Simulation summary

A recoiling Hf atom in hafnium(IV) oxide (HfO$_2$) (monoclinic (baddeleyite), β = 99° with a < b < c, 7-coordinated by O, N = 192, T = 0 K, recoil direction d = [-1 0.71 -0.52], 22° from the direction to a bonded neighbour, 0.8 Å miss distance from the O atom 4.9 Å ahead, one trajectory, recoil energy 32.6 eV) was studied in r2SCAN molecular dynamics, where its distance of the struck atom from its site (at 92.64 fs) equals 2.59 Å, its distance of the struck atom from its site (at 139.06 fs) equals 2.68 Å, its distance of the struck atom from its site (at 205.8 fs) equals 2.41 Å, its distance of the struck atom from its site (at 310.79 fs) equals 1.82 Å, its distance of the struck atom from its site (at 464.54 fs) equals 0.50 Å and its distance of the struck atom from its site (at 697.03 fs) equals 0.38 Å.